We ran r²SCAN on tetragonal Ag2GeHgS4 (No. 121) and found that its cell volume per atom is 23.2 Å3/atom.